Simulation summary

| Crystal | Symmetry | Functional | Enthalpy of formation [eV/atom] |
|---|---|---|---|
| Zr2IrGa2 | P4/mbm, no. 127 | DFT-r2SCAN | -0.8 |
| TiCoPtIn | F-43m, no. 216 | DFT-r2SCAN | -0.6 |
| La3PS6 | Cmc21, no. 36 | r²SCAN+rVV10 | -1.9 |
| Zr5C4 | R-3m, no. 166 | DFT-r2SCAN | -0.9 |